DFT results

crystal  space group  theory  result
La3Ir8Sn  R3m  DFT (r2SCAN)  average Bader volume per La atom 18.5 Å3; average Bader volume per Ir atom 18.9 Å3; average Bader volume per Sn atom 18.5 Å3
FePtCl₆·6H₂O  P1̄  r2SCAN+U+rVV10  average Bader volume per Fe atom 9.7 Å3; average Bader volume per Pt atom 14.2 Å3; average Bader volume per O atom 17.4 Å3; average Bader volume per H atom 2.1 Å3; average Bader volume per Cl atom 28.4 Å3
Ti5Sb3Se  P63/mcm  DFT (r2SCAN)  average Bader volume per Ti atom 11.9 Å3; average Bader volume per Sb atom 28.5 Å3; average Bader volume per Se atom 20.5 Å3
Cu₃TmBa₂O₆  P4/mmm  r2SCAN+U  average Bader volume per Ba atom 23.6 Å3; average Bader volume per Tm atom 11.7 Å3; average Bader volume per Cu atom 13.6 Å3; average Bader volume per O atom 12.4 Å3
K₃CmF₈  I4/mmm  DFT (r2SCAN)  average Bader volume per K atom 18.7 Å3; mean Bader volume per curium atom 13.8 Å3; average Bader volume per F atom 15.5 Å3
In₂SiO₅  Pnnm  DFT (r2SCAN)  average Bader volume per In atom 12.5 Å3; average Bader volume per Si atom 2.9 Å3; average Bader volume per O atom 15.9 Å3
Ni₂MgO₄  Cmcm  r2SCAN+U  average Bader volume per Mg atom 4.7 Å3; average Bader volume per Ni atom 7.4 Å3; average Bader volume per O atom 10.8 Å3
GaNbTaC  P6₃mc  DFT (r2SCAN)  average Bader volume per Ta atom 13.8 Å3; average Bader volume per Nb atom 13.6 Å3; average Bader volume per Ga atom 18.8 Å3; average Bader volume per C atom 11.0 Å3